Relaxed structures from a DFT study of Fe on Ga's site next to S on N's site in GaN (P63mc)

They can include metastable forms and reference structures, such as a clean host or a free molecule. Learned potentials proposed many of the starting structures, and made any amorphous part.

A periodic cell (FeGa149N149S, net moment 4 μB), relaxed in DD-r2SCAN (18.4% exact exchange):
300
Lattice="15.8551 0 0 -7.9275 13.7309 0 0 0 15.4707" pbc="T T T"
S -0.001 1.834 1.856
N 3.229 1.83 1.947
N 6.361 1.838 1.941
N 9.492 1.838 1.941
N 12.624 1.83 1.947
N -1.615 4.627 1.946
N 1.613 4.627 1.946
N 4.758 4.579 1.945
N 7.927 4.582 1.943
N 11.095 4.579 1.945
N -3.187 7.337 1.941
N -0.001 7.331 1.944
N 3.186 7.337 1.941
N 6.345 7.322 1.943
N 9.509 7.322 1.943
N -4.753 10.049 1.941
N 4.752 10.049 1.941
N -1.587 10.069 1.942
N 1.585 10.069 1.942
N 7.927 10.069 1.944
N -6.312 12.767 1.943
N -3.164 12.812 1.944
N -0.001 12.816 1.943
N 3.163 12.812 1.944
N 6.31 12.767 1.943
Ga 4.806 0.912 2.579
Ga 7.927 0.914 2.579
Ga 11.048 0.912 2.579
Ga 3.176 3.666 2.581
Ga 6.345 3.666 2.576
Ga 9.509 3.666 2.576
Ga 12.678 3.666 2.581
Ga 4.761 6.41 2.576
Ga 7.927 6.409 2.577
Ga 11.093 6.41 2.576
Ga -1.608 6.451 2.577
Ga 1.607 6.451 2.577
Ga 6.343 9.15 2.575
Ga 9.511 9.15 2.575
Ga -3.17 9.154 2.579
Ga -0.001 9.16 2.575
Ga 3.169 9.154 2.579
Ga -4.729 11.86 2.577
Ga -1.58 11.896 2.575
Ga 1.578 11.896 2.575
Ga 4.727 11.86 2.577
Ga 7.927 11.896 2.579
Ga 1.797 0.793 2.658
Ga 14.057 0.793 2.658
Ga -0.001 3.907 2.657
N 4.765 0.914 4.525
N 7.927 0.913 4.524
N 11.089 0.914 4.525
N 3.17 3.662 4.528
N 6.343 3.662 4.522
N 9.511 3.662 4.522
N 12.683 3.662 4.528
N -1.589 6.416 4.524
N 1.588 6.416 4.524
N 4.757 6.41 4.521
N 7.927 6.408 4.522
N 11.097 6.41 4.521
N -3.17 9.155 4.523
N -0.001 9.156 4.521
N 3.169 9.155 4.523
N 6.341 9.154 4.521
N 9.513 9.154 4.521
N -4.752 11.894 4.524
N -1.584 11.899 4.521
N 1.582 11.899 4.521
N 4.75 11.894 4.524
N 7.927 11.902 4.526
N 1.613 0.9 4.561
N 14.241 0.9 4.561
N -0.001 3.694 4.562
Ga -0.001 1.832 5.135
Ga 3.193 1.839 5.181
Ga 6.348 1.833 5.16
Ga 9.506 1.833 5.16
Ga 12.661 1.839 5.181
Ga -1.603 4.593 5.181
Ga 1.602 4.593 5.181
Ga 4.761 4.581 5.155
Ga 7.927 4.579 5.157
Ga 11.092 4.581 5.155
Ga -3.176 7.328 5.16
Ga -0.001 7.329 5.158
Ga 3.175 7.328 5.16
Ga 6.342 7.323 5.157
Ga 9.511 7.323 5.157
Ga -4.755 10.064 5.16
Ga -1.585 10.07 5.158
Ga 1.584 10.07 5.158
Ga 4.754 10.064 5.16
Ga 7.927 10.064 5.155
Ga -6.338 12.793 5.181
Ga -3.166 12.813 5.158
Ga -0.001 12.814 5.158
Ga 3.165 12.813 5.158
Ga 6.336 12.793 5.181
N -0.001 1.831 7.083
N 3.176 1.833 7.114
N 6.344 1.833 7.102
N 9.51 1.833 7.102
N 12.677 1.833 7.114
N -1.591 4.581 7.113
N 1.589 4.581 7.113
N 4.76 4.58 7.098
N 7.927 4.578 7.1
N 11.094 4.58 7.098
N -3.174 7.324 7.102
N -0.001 7.325 7.1
N 3.172 7.324 7.102
N 6.342 7.323 7.1
N 9.512 7.323 7.1
N -4.757 10.067 7.101
N -1.586 10.069 7.101
N 1.585 10.069 7.101
N 4.756 10.067 7.101
N 7.927 10.066 7.098
N -6.341 12.81 7.113
N -3.17 12.814 7.1
N -0.001 12.816 7.101
N 3.168 12.814 7.1
N 6.34 12.81 7.113
Ga 1.583 0.917 7.733
Ga 4.763 0.912 7.738
Ga 7.927 0.915 7.737
Ga 11.091 0.912 7.738
Ga 14.27 0.917 7.733
Ga -0.001 3.66 7.733
Ga 3.178 3.667 7.739
Ga 6.343 3.663 7.736
Ga 9.511 3.663 7.736
Ga 12.676 3.667 7.739
Ga -1.587 6.415 7.739
Ga 1.585 6.415 7.739
Ga 4.758 6.409 7.736
Ga 7.927 6.408 7.736
Ga 11.096 6.409 7.736
Ga -3.171 9.154 7.737
Ga -0.001 9.155 7.737
Ga 3.17 9.154 7.737
Ga 6.342 9.153 7.736
Ga 9.512 9.153 7.736
Ga -4.751 11.896 7.738
Ga -1.585 11.899 7.737
Ga 1.583 11.899 7.737
Ga 4.749 11.896 7.738
Ga 7.927 11.892 7.739
N 1.585 0.916 9.677
N 4.763 0.912 9.675
N 7.927 0.915 9.679
N 11.091 0.912 9.676
N 14.269 0.916 9.677
N -0.001 3.66 9.676
N 3.177 3.666 9.673
N 6.342 3.663 9.679
N 9.512 3.663 9.679
N 12.677 3.666 9.673
N -1.586 6.414 9.676
N 1.585 6.414 9.676
N 4.757 6.408 9.679
N 7.927 6.408 9.679
N 11.097 6.408 9.679
N -3.171 9.154 9.679
N -0.001 9.154 9.679
N 3.17 9.154 9.679
N 6.342 9.154 9.679
N 9.512 9.154 9.679
N -4.751 11.897 9.676
N -1.585 11.899 9.679
N 1.584 11.899 9.679
N 4.75 11.897 9.676
N 7.927 11.893 9.673
Ga -0.001 1.831 10.321
Ga 3.179 1.835 10.298
Ga 6.343 1.832 10.314
Ga 9.51 1.832 10.314
Ga 12.675 1.835 10.298
Ga -1.592 4.581 10.301
Ga 1.59 4.581 10.301
Ga 4.758 4.579 10.316
Ga 7.927 4.578 10.314
Ga 11.095 4.579 10.316
Ga -3.173 7.324 10.314
Ga -0.001 7.324 10.316
Ga 3.171 7.324 10.314
Ga 6.342 7.323 10.314
Ga 9.512 7.323 10.314
Ga -4.756 10.067 10.314
Ga -1.586 10.069 10.314
Ga 1.584 10.069 10.314
Ga 4.755 10.067 10.314
Ga 7.927 10.067 10.316
Ga -6.341 12.808 10.299
Ga -3.17 12.815 10.315
Ga -0.001 12.815 10.314
Ga 3.168 12.815 10.315
Ga 6.34 12.808 10.299
N 3.193 1.84 12.231
N 12.66 1.84 12.231
N -1.603 4.587 12.233
N 1.602 4.587 12.233
N -6.339 12.795 12.233
N 6.338 12.795 12.233
N -0.001 1.828 12.273
N 6.346 1.833 12.255
N 9.507 1.833 12.255
N 4.76 4.579 12.259
N 7.927 4.579 12.257
N 11.094 4.579 12.259
N -3.175 7.325 12.255
N -0.001 7.322 12.258
N 3.173 7.325 12.255
N 6.342 7.324 12.257
N 9.511 7.324 12.257
N -4.756 10.064 12.255
N -1.586 10.069 12.257
N 1.584 10.069 12.257
N 4.755 10.064 12.255
N 7.927 10.067 12.259
N -3.17 12.815 12.257
N -0.001 12.815 12.257
N 3.169 12.815 12.257
Ga 1.628 0.895 12.848
Ga 14.226 0.894 12.848
Ga 4.763 0.917 12.891
Ga 7.927 0.915 12.889
Ga 11.09 0.917 12.891
Ga -0.001 3.703 12.867
Ga 3.17 3.662 12.888
Ga 6.343 3.663 12.892
Ga 9.511 3.663 12.892
Ga 12.684 3.662 12.888
Ga -1.59 6.409 12.892
Ga 1.588 6.409 12.892
Ga 4.757 6.409 12.891
Ga 7.927 6.409 12.89
Ga 11.097 6.409 12.891
Ga -3.171 9.153 12.889
Ga -0.001 9.152 12.891
Ga 3.169 9.153 12.889
Ga 6.341 9.154 12.891
Ga 9.512 9.154 12.891
Ga -4.754 11.894 12.891
Ga -1.585 11.899 12.891
Ga 1.584 11.899 12.891
Ga 4.753 11.894 12.891
Ga 7.927 11.902 12.887
N 1.724 0.847 14.759
N 14.13 0.847 14.759
N 4.788 0.914 14.834
N 7.927 0.913 14.832
N 11.066 0.914 14.834
N 3.171 3.663 14.839
N 6.344 3.665 14.837
N 9.51 3.665 14.837
N 12.682 3.662 14.838
N -0.001 3.778 14.766
N -1.598 6.427 14.834
N 1.597 6.427 14.834
N 4.76 6.409 14.836
N 7.927 6.409 14.834
N 11.094 6.409 14.836
N -3.169 9.153 14.832
N -0.001 9.156 14.835
N 3.168 9.153 14.832
N 6.343 9.153 14.836
N 9.511 9.153 14.836
N -4.741 11.876 14.834
N -1.582 11.897 14.835
N 1.581 11.897 14.835
N 4.739 11.876 14.834
N 7.927 11.905 14.837
Fe -0.001 1.746 15.047
Ga 3.192 1.824 15.457
Ga 6.353 1.834 15.465
Ga 9.5 1.834 15.465
Ga 12.662 1.824 15.457
Ga -1.571 4.582 15.453
Ga 1.57 4.582 15.453
Ga 4.754 4.578 15.467
Ga 7.927 4.581 15.468
Ga 11.1 4.578 15.467
Ga -3.176 7.327 15.464
Ga -0.001 7.322 15.461
Ga 3.175 7.327 15.464
Ga 6.344 7.323 15.468
Ga 9.51 7.323 15.468
Ga -4.753 10.059 15.465
Ga -1.586 10.068 15.465
Ga 1.585 10.068 15.465
Ga 4.751 10.059 15.465
Ga 7.927 10.073 15.467
Ga -6.323 12.812 15.454
Ga -3.168 12.814 15.462
Ga -0.001 12.815 15.466
Ga 3.166 12.814 15.462
Ga 6.322 12.811 15.454

A periodic cell (FeGa149N149S, charge +1, net moment 5 μB), relaxed in r2SCAN:
300
Lattice="15.919 0 0 -7.9595 13.7863 0 0 0 15.5531" pbc="T T T"
Ga 4.778 4.598 -0.001
Ga 11.138 4.598 -0.001
Ga 7.958 10.106 -0.001
S -0.001 1.838 1.869
N 6.385 1.845 1.948
N 9.531 1.845 1.948
N -3.2 7.365 1.948
N 3.198 7.365 1.948
N -4.774 10.091 1.948
N 4.771 10.091 1.948
N 3.238 1.837 1.952
N 12.678 1.837 1.952
N -1.62 4.644 1.952
N 1.617 4.644 1.952
N 4.775 4.596 1.954
N 7.958 4.599 1.952
N 11.141 4.596 1.954
N -0.001 7.36 1.954
N 6.369 7.351 1.952
N 9.547 7.351 1.952
N -1.594 10.11 1.951
N 1.591 10.11 1.951
N 7.958 10.109 1.954
N -6.34 12.82 1.952
N 6.337 12.82 1.952
N -3.179 12.864 1.954
N -0.001 12.868 1.951
N 3.176 12.864 1.954
Ga 4.829 0.914 2.596
Ga 7.958 0.917 2.594
Ga 11.088 0.914 2.596
Ga 3.191 3.682 2.601
Ga 6.371 3.681 2.592
Ga 9.545 3.681 2.592
Ga 12.725 3.682 2.601
Ga 4.78 6.436 2.592
Ga 7.958 6.434 2.593
Ga 11.136 6.436 2.592
Ga -1.616 6.483 2.596
Ga 1.613 6.483 2.596
Ga -3.183 9.192 2.594
Ga -0.001 9.2 2.592
Ga 3.181 9.192 2.594
Ga 6.367 9.185 2.592
Ga 9.549 9.185 2.592
Ga -4.746 11.904 2.596
Ga -1.586 11.944 2.592
Ga 1.583 11.944 2.592
Ga 4.743 11.904 2.596
Ga 7.958 11.938 2.601
Ga 1.823 0.785 2.683
Ga 14.093 0.785 2.683
Ga -0.001 3.945 2.683
N 4.781 0.918 4.548
N 7.958 0.917 4.546
N 11.135 0.918 4.548
N 6.367 3.676 4.545
N 9.549 3.676 4.545
N -1.596 6.44 4.548
N 1.593 6.44 4.548
N 4.774 6.435 4.545
N 7.958 6.434 4.545
N 11.142 6.435 4.545
N -3.184 9.192 4.546
N -0.001 9.193 4.545
N 3.181 9.192 4.546
N 6.365 9.19 4.545
N 9.551 9.19 4.545
N -4.773 11.943 4.548
N -1.592 11.947 4.545
N 1.589 11.947 4.545
N 4.77 11.943 4.548
N 1.616 0.905 4.583
N 14.301 0.905 4.583
N -0.001 3.705 4.583
N 3.181 3.676 4.552
N 12.735 3.676 4.552
N 7.958 11.95 4.552
Ga -0.001 1.838 5.171
Ga 3.207 1.847 5.214
Ga 6.373 1.84 5.19
Ga 9.543 1.84 5.19
Ga 12.709 1.847 5.214
Ga -1.613 4.613 5.214
Ga 1.61 4.613 5.214
Ga 4.781 4.6 5.186
Ga 7.958 4.597 5.186
Ga 11.135 4.6 5.186
Ga -3.191 7.358 5.19
Ga -0.001 7.359 5.189
Ga 3.188 7.358 5.19
Ga 6.368 7.352 5.186
Ga 9.549 7.352 5.186
Ga -4.775 10.103 5.19
Ga -1.592 10.111 5.187
Ga 1.59 10.111 5.187
Ga 4.773 10.103 5.19
Ga 7.958 10.102 5.186
Ga -6.364 12.842 5.214
Ga 6.361 12.842 5.214
Ga -3.18 12.864 5.189
Ga -0.001 12.866 5.187
Ga 3.177 12.864 5.189
N -0.001 1.838 7.125
N 6.368 1.839 7.139
N 9.548 1.839 7.139
N 4.777 4.597 7.136
N 7.958 4.596 7.137
N 11.139 4.597 7.137
N -3.187 7.354 7.139
N -0.001 7.354 7.138
N 3.184 7.354 7.139
N 6.367 7.353 7.137
N 9.55 7.353 7.137
N -4.777 10.108 7.139
N -1.593 10.11 7.138
N 1.591 10.11 7.138
N 4.774 10.108 7.139
N 7.958 10.107 7.137
N -3.184 12.867 7.138
N -0.001 12.868 7.138
N 3.181 12.867 7.138
N 3.187 1.84 7.153
N 12.729 1.84 7.153
N -1.597 4.599 7.153
N 1.595 4.599 7.153
N -6.368 12.862 7.153
N 6.365 12.862 7.153
Ga 1.591 0.919 7.778
Ga 4.782 0.916 7.782
Ga 7.958 0.918 7.779
Ga 11.134 0.916 7.782
Ga 14.326 0.919 7.778
Ga -0.001 3.677 7.778
Ga 3.191 3.681 7.784
Ga 6.368 3.678 7.779
Ga 9.548 3.678 7.779
Ga 12.725 3.682 7.784
Ga -1.594 6.443 7.782
Ga 1.591 6.443 7.782
Ga 4.776 6.435 7.778
Ga 7.958 6.434 7.777
Ga 11.14 6.435 7.779
Ga -3.184 9.192 7.779
Ga -0.001 9.193 7.778
Ga 3.182 9.192 7.779
Ga 6.366 9.189 7.779
Ga 9.55 9.189 7.779
Ga -4.77 11.943 7.782
Ga -1.591 11.947 7.778
Ga 1.588 11.947 7.778
Ga 4.767 11.943 7.782
Ga 7.958 11.938 7.784
N 1.59 0.919 9.733
N 4.779 0.917 9.73
N 7.958 0.919 9.73
N 11.137 0.917 9.73
N 14.326 0.919 9.733
N -0.001 3.676 9.733
N 3.188 3.68 9.729
N 6.367 3.677 9.73
N 9.549 3.677 9.73
N 12.728 3.68 9.729
N -1.594 6.44 9.73
N 1.591 6.44 9.73
N 4.775 6.434 9.73
N 7.958 6.434 9.73
N 11.141 6.434 9.73
N -3.185 9.191 9.73
N -0.001 9.192 9.73
N 3.182 9.191 9.73
N 6.366 9.19 9.73
N 9.55 9.19 9.73
N -4.772 11.945 9.73
N -1.592 11.948 9.729
N 1.589 11.948 9.729
N 4.769 11.945 9.73
N 7.958 11.942 9.729
Ga -0.001 1.838 10.365
Ga 3.192 1.842 10.355
Ga 6.369 1.84 10.368
Ga 9.547 1.84 10.368
Ga 12.724 1.842 10.355
Ga -1.601 4.602 10.355
Ga 1.598 4.602 10.355
Ga 4.779 4.598 10.371
Ga 7.958 4.597 10.369
Ga 11.137 4.598 10.371
Ga -3.188 7.355 10.368
Ga -0.001 7.357 10.369
Ga 3.185 7.355 10.368
Ga 6.367 7.352 10.369
Ga 9.549 7.352 10.369
Ga -4.777 10.107 10.368
Ga -1.593 10.11 10.368
Ga 1.59 10.11 10.368
Ga 4.774 10.107 10.368
Ga 7.958 10.104 10.371
Ga -6.367 12.857 10.355
Ga -3.182 12.865 10.369
Ga -0.001 12.867 10.368
Ga 3.179 12.865 10.369
Ga 6.364 12.857 10.355
N -0.001 1.838 12.341
N 3.199 1.845 12.307
N 6.37 1.84 12.32
N 9.547 1.84 12.32
N 12.717 1.845 12.307
N -1.607 4.606 12.307
N 1.604 4.606 12.307
N 4.777 4.597 12.324
N 7.958 4.597 12.321
N 11.14 4.597 12.324
N -3.189 7.355 12.321
N -0.001 7.354 12.322
N 3.186 7.355 12.32
N 6.367 7.352 12.321
N 9.549 7.352 12.322
N -4.777 10.106 12.32
N -1.593 10.11 12.321
N 1.59 10.11 12.321
N 4.774 10.106 12.32
N 7.958 10.107 12.324
N -6.367 12.85 12.307
N 6.364 12.85 12.307
N -3.184 12.867 12.322
N -0.001 12.867 12.321
N 3.181 12.867 12.322
Ga 1.629 0.897 12.903
Ga 14.288 0.897 12.903
Ga -0.001 3.721 12.903
Ga 4.785 0.917 12.957
Ga 7.958 0.918 12.957
Ga 11.131 0.917 12.957
Ga 3.187 3.679 12.956
Ga 6.369 3.678 12.96
Ga 9.548 3.678 12.96
Ga 12.729 3.679 12.956
Ga -1.597 6.444 12.957
Ga 1.594 6.444 12.957
Ga 4.776 6.435 12.96
Ga 7.958 6.434 12.959
Ga 11.14 6.435 12.96
Ga -3.184 9.192 12.957
Ga -0.001 9.194 12.959
Ga 3.181 9.192 12.957
Ga 6.366 9.188 12.96
Ga 9.55 9.188 12.96
Ga -4.77 11.94 12.957
Ga -1.591 11.947 12.959
Ga 1.588 11.947 12.959
Ga 4.768 11.94 12.957
Ga 7.958 11.943 12.956
N 1.651 0.884 14.86
N 4.788 0.917 14.911
N 7.958 0.917 14.91
N 11.128 0.917 14.911
N 14.265 0.884 14.86
N -0.001 3.746 14.86
N 3.18 3.675 14.916
N 6.367 3.678 14.914
N 9.55 3.678 14.914
N 12.736 3.675 14.916
N -1.598 6.446 14.911
N 1.595 6.446 14.911
N 4.775 6.434 14.914
N 7.958 6.434 14.912
N 11.141 6.434 14.914
N -3.183 9.192 14.91
N -0.001 9.194 14.912
N 3.18 9.192 14.91
N 6.367 9.19 14.914
N 9.549 9.19 14.914
N -4.769 11.938 14.911
N -1.591 11.947 14.912
N 1.588 11.947 14.912
N 4.766 11.938 14.911
N 7.958 11.951 14.916
Fe -0.001 1.838 15.146
Ga 3.202 1.837 15.543
Ga 6.375 1.84 15.548
Ga 9.541 1.84 15.548
Ga 12.714 1.837 15.543
Ga -1.602 4.613 15.543
Ga 1.599 4.613 15.543
Ga -3.191 7.359 15.548
Ga -0.001 7.359 15.549
Ga 3.189 7.359 15.548
Ga -4.774 10.101 15.548
Ga -1.593 10.11 15.55
Ga 1.59 10.11 15.55
Ga 4.772 10.101 15.548
Ga -6.358 12.851 15.543
Ga -3.18 12.864 15.549
Ga -0.001 12.867 15.55
Ga 3.177 12.864 15.549
Ga 6.355 12.851 15.543
Ga 7.958 4.598 15.551
Ga 6.368 7.352 15.551
Ga 9.548 7.352 15.551

A periodic cell (FeGa149N149S, net moment 4 μB), relaxed in r2SCAN:
300
Lattice="15.919 0 0 -7.9595 13.7863 0 0 0 15.5531" pbc="T T T"
S -0.001 1.842 1.846
N -3.2 7.366 1.95
N 3.198 7.366 1.95
N -4.772 10.091 1.95
N 4.771 10.091 1.95
N 3.241 1.837 1.956
N 6.386 1.845 1.95
N 9.531 1.845 1.95
N 12.677 1.837 1.956
N -1.621 4.645 1.955
N 1.619 4.645 1.955
N 4.777 4.597 1.954
N 7.959 4.6 1.952
N 11.14 4.597 1.954
N -0.001 7.36 1.953
N 6.37 7.352 1.952
N 9.548 7.352 1.952
N -1.593 10.11 1.952
N 1.592 10.11 1.952
N 7.959 10.109 1.953
N -6.338 12.819 1.952
N 6.336 12.819 1.952
N -3.177 12.864 1.953
N -0.001 12.868 1.952
N 3.175 12.864 1.953
Ga 4.824 0.916 2.594
Ga 7.959 0.918 2.594
Ga 11.094 0.916 2.594
Ga 3.188 3.681 2.596
Ga 6.371 3.681 2.591
Ga 9.547 3.681 2.591
Ga 12.73 3.681 2.596
Ga 4.78 6.435 2.59
Ga 7.959 6.434 2.592
Ga 11.138 6.435 2.59
Ga -1.614 6.476 2.591
Ga 1.612 6.476 2.591
Ga -3.183 9.191 2.593
Ga -0.001 9.197 2.59
Ga 3.182 9.191 2.593
Ga 6.368 9.187 2.59
Ga 9.549 9.187 2.59
Ga -4.748 11.909 2.592
Ga -1.586 11.944 2.59
Ga 1.585 11.944 2.59
Ga 4.747 11.909 2.592
Ga 7.959 11.944 2.594
Ga 1.798 0.798 2.671
Ga 14.12 0.798 2.671
Ga -0.001 3.916 2.672
N 4.784 0.918 4.548
N 7.959 0.917 4.547
N 11.134 0.918 4.548
N 6.369 3.677 4.545
N 9.549 3.677 4.545
N -1.596 6.442 4.547
N 1.594 6.442 4.547
N 4.776 6.436 4.545
N 7.959 6.434 4.545
N 11.142 6.436 4.545
N -3.183 9.192 4.546
N -0.001 9.194 4.544
N 3.181 9.192 4.546
N 6.366 9.191 4.544
N 9.551 9.191 4.544
N -4.771 11.942 4.547
N -1.59 11.947 4.544
N 1.589 11.947 4.544
N 4.77 11.942 4.547
N 7.959 11.95 4.549
N 1.618 0.905 4.583
N 14.299 0.905 4.583
N -0.001 3.709 4.586
N 3.183 3.677 4.551
N 12.734 3.677 4.551
Ga -0.001 1.84 5.162
Ga 3.206 1.846 5.208
Ga 6.373 1.84 5.189
Ga 9.544 1.84 5.189
Ga 12.712 1.846 5.208
Ga -1.61 4.612 5.209
Ga 1.608 4.612 5.209
Ga 4.781 4.599 5.184
Ga 7.959 4.597 5.185
Ga 11.137 4.599 5.184
Ga -3.189 7.357 5.188
Ga -0.001 7.358 5.186
Ga 3.187 7.357 5.188
Ga 6.368 7.353 5.185
Ga 9.55 7.353 5.185
Ga -4.775 10.104 5.188
Ga -1.591 10.11 5.186
Ga 1.59 10.11 5.186
Ga 4.773 10.104 5.188
Ga 7.959 10.105 5.183
Ga -6.363 12.845 5.208
Ga 6.362 12.845 5.208
Ga -3.179 12.865 5.187
Ga -0.001 12.866 5.186
Ga 3.178 12.865 5.187
N -0.001 1.838 7.119
N 3.189 1.841 7.15
N 6.369 1.84 7.139
N 9.548 1.84 7.139
N 12.728 1.841 7.15
N -1.598 4.6 7.15
N 1.596 4.6 7.15
N 4.779 4.598 7.135
N 7.959 4.597 7.137
N 11.139 4.598 7.135
N -3.187 7.354 7.139
N -0.001 7.355 7.137
N 3.185 7.354 7.139
N 6.368 7.353 7.137
N 9.55 7.353 7.137
N -4.776 10.108 7.138
N -1.592 10.11 7.138
N 1.591 10.11 7.138
N 4.775 10.108 7.138
N 7.959 10.107 7.135
N -6.367 12.861 7.149
N -3.182 12.866 7.137
N -0.001 12.867 7.138
N 3.181 12.866 7.137
N 6.366 12.861 7.149
Ga 1.59 0.92 7.774
Ga 4.782 0.916 7.78
Ga 7.959 0.919 7.779
Ga 11.136 0.916 7.78
Ga 14.327 0.92 7.774
Ga -0.001 3.676 7.774
Ga 3.191 3.682 7.781
Ga 6.369 3.678 7.779
Ga 9.549 3.678 7.779
Ga 12.727 3.682 7.781
Ga -1.593 6.441 7.781
Ga 1.592 6.441 7.781
Ga 4.777 6.435 7.779
Ga 7.959 6.434 7.778
Ga 11.141 6.435 7.779
Ga -3.184 9.191 7.779
Ga -0.001 9.192 7.779
Ga 3.183 9.191 7.779
Ga 6.367 9.19 7.778
Ga 9.551 9.19 7.778
Ga -4.77 11.944 7.78
Ga -1.591 11.947 7.779
Ga 1.59 11.947 7.779
Ga 4.769 11.944 7.78
Ga 7.959 11.94 7.781
N 1.592 0.919 9.725
N 4.782 0.916 9.726
N 7.959 0.918 9.729
N 11.136 0.916 9.726
N 14.326 0.919 9.725
N -0.001 3.676 9.725
N 3.189 3.68 9.724
N 6.368 3.677 9.73
N 9.55 3.677 9.73
N 12.728 3.68 9.724
N -1.593 6.439 9.727
N 1.591 6.439 9.727
N 4.776 6.434 9.73
N 7.959 6.434 9.73
N 11.142 6.434 9.73
N -3.184 9.191 9.73
N -0.001 9.191 9.73
N 3.182 9.191 9.73
N 6.367 9.191 9.729
N 9.551 9.191 9.729
N -4.771 11.945 9.727
N -1.592 11.947 9.73
N 1.59 11.947 9.73
N 4.769 11.945 9.727
N 7.959 11.942 9.724
Ga -0.001 1.839 10.371
Ga 3.191 1.842 10.354
Ga 6.369 1.839 10.37
Ga 9.549 1.839 10.37
Ga 12.726 1.842 10.354
Ga -1.598 4.599 10.358
Ga 1.596 4.599 10.358
Ga 4.777 4.597 10.372
Ga 7.959 4.596 10.37
Ga 11.14 4.597 10.372
Ga -3.185 7.353 10.37
Ga -0.001 7.354 10.372
Ga 3.184 7.353 10.37
Ga 6.367 7.353 10.37
Ga 9.551 7.353 10.37
Ga -4.776 10.108 10.37
Ga -1.592 10.11 10.37
Ga 1.591 10.11 10.37
Ga 4.774 10.108 10.37
Ga 7.959 10.108 10.372
Ga -6.367 12.86 10.355
Ga -3.182 12.867 10.371
Ga -0.001 12.867 10.37
Ga 3.181 12.867 10.371
Ga 6.366 12.86 10.355
N -0.001 1.836 12.328
N 3.204 1.848 12.297
N 6.371 1.841 12.32
N 9.546 1.841 12.32
N 12.713 1.847 12.297
N -1.608 4.604 12.299
N 1.607 4.604 12.299
N 4.778 4.598 12.323
N 7.959 4.597 12.322
N 11.139 4.598 12.323
N -3.187 7.354 12.32
N -0.001 7.352 12.322
N 3.186 7.354 12.32
N 6.368 7.353 12.322
N 9.55 7.353 12.322
N -4.775 10.106 12.32
N -1.592 10.11 12.321
N 1.591 10.11 12.321
N 4.774 10.106 12.32
N 7.959 10.108 12.323
N -6.365 12.849 12.299
N 6.364 12.849 12.299
N -3.183 12.867 12.322
N -0.001 12.867 12.321
N 3.182 12.867 12.322
Ga 1.629 0.902 12.918
Ga 14.289 0.902 12.917
Ga -0.001 3.712 12.94
Ga 4.781 0.921 12.96
Ga 7.959 0.919 12.959
Ga 11.136 0.921 12.96
Ga 3.183 3.677 12.958
Ga 6.368 3.678 12.961
Ga 9.55 3.678 12.961
Ga 12.735 3.677 12.958
Ga -1.595 6.434 12.961
Ga 1.594 6.434 12.961
Ga 4.776 6.435 12.961
Ga 7.959 6.434 12.96
Ga 11.142 6.435 12.961
Ga -3.184 9.19 12.959
Ga -0.001 9.189 12.961
Ga 3.182 9.19 12.959
Ga 6.367 9.191 12.961
Ga 9.551 9.191 12.961
Ga -4.774 11.943 12.96
Ga -1.592 11.947 12.961
Ga 1.59 11.947 12.961
Ga 4.772 11.943 12.96
Ga 7.959 11.951 12.956
N 1.719 0.857 14.84
N 14.198 0.857 14.84
N -0.001 3.773 14.849
N 4.804 0.918 14.912
N 7.959 0.917 14.91
N 11.114 0.918 14.912
N 3.183 3.677 14.917
N 6.369 3.68 14.915
N 9.549 3.68 14.915
N 12.734 3.677 14.917
N -1.603 6.449 14.912
N 1.602 6.449 14.912
N 4.778 6.435 14.914
N 7.959 6.435 14.913
N 11.139 6.435 14.914
N -3.182 9.19 14.91
N -0.001 9.192 14.913
N 3.181 9.19 14.91
N 6.368 9.19 14.914
N 9.549 9.19 14.914
N -4.762 11.927 14.912
N -1.589 11.945 14.913
N 1.588 11.945 14.913
N 4.761 11.926 14.912
N 7.959 11.953 14.915
Fe -0.001 1.739 15.144
Ga 3.202 1.833 15.541
Ga 6.378 1.841 15.548
Ga 9.54 1.841 15.548
Ga 12.715 1.833 15.541
Ga -1.574 4.596 15.537
Ga 1.573 4.596 15.537
Ga -3.188 7.356 15.547
Ga -0.001 7.351 15.545
Ga 3.186 7.356 15.547
Ga -4.772 10.1 15.548
Ga -1.592 10.108 15.549
Ga 1.591 10.108 15.549
Ga 4.771 10.1 15.548
Ga 7.959 10.114 15.55
Ga -6.352 12.865 15.538
Ga -3.181 12.866 15.546
Ga -0.001 12.867 15.549
Ga 3.18 12.866 15.546
Ga 6.351 12.865 15.538
Ga 4.773 4.596 15.551
Ga 7.959 4.599 15.551
Ga 11.145 4.596 15.551
Ga 6.369 7.353 15.551
Ga 9.549 7.353 15.551
